DFT results

Compound; System; Theory; Mean Bader charge of Ca [e]; Mean Bader charge of Hf [e]; Mean Bader charge of Zr [e]; Mean Bader charge of O [e]
antipolar orthorhombic (Pbca) Hf0.5Zr0.5O2 with Ca on 6.25% of the cation sites and compensating vacancies on 3.12% of the O sites; clamped to the polar phase's (001) plane at -2% biaxial strain, in its own lowest orientation, one quasi-random Hf15Zr15Ca2O62 cell; r2SCAN+rVV10; 1.59; 2.72; 2.68; -1.36